We ran HSE06 on r2SCAN geometries on AlP:Be (F-43m, N_Be = 7.6×10²⁰ cm⁻³, 3.12% of Al sites) (periodic array of neutral dopants, at the undoped r2SCAN lattice, no spin-orbit coupling) (remark: not checked against measurements) and found that its dopant scattering potential for holes (rms matrix element times cell volume, between states 0.57 Å⁻¹ apart and 0.15 eV from the band edge) is 31 eV Å³.
When crystalline Si<sub>3</sub>Ge (P-4m2) with 1.9×10²⁰ cm⁻³ of Al impurities at 0.521% Si-site occupancy (ordered alloy, periodic array of neutral dopants, site beside 2 Si and 2 Ge, at the undoped r2SCAN lattice, site symmetry mm2, no spin-orbit coupling) is calculated with LAK on r2SCAN geometries (remark: not checked against measurements; another form is close in energy, and other methods may prefer it), the dopant scattering potential for holes (rms matrix element times cell volume, between states 0.40 Å⁻¹ apart and 0.08 eV from the band edge) is 240 eV Å³.
We ran TASK on r2SCAN geometries on CdTe (F-43m) with N on 3.12% of the Te sites (4.5×10²⁰ cm⁻³) (periodic array of neutral dopants, at the undoped r2SCAN+rVV10 lattice, no spin-orbit coupling) (remark: not checked against measurements) and found that its dopant scattering potential for holes (rms matrix element times cell volume, between states 0.48 Å⁻¹ apart and 0.18 eV from the band edge) is 55 eV Å³.
When GaP:Cd (F-43m, N_Cd = 7.7×10²⁰ cm⁻³, 3.12% of Ga sites) (periodic array of neutral dopants, at the undoped r2SCAN lattice, no spin-orbit coupling) is calculated with TASK on r2SCAN geometries (remark: not checked against measurements), the dopant scattering potential for holes (rms matrix element times cell volume, between states 0.58 Å⁻¹ apart and 0.27 eV from the band edge) is 87 eV Å³.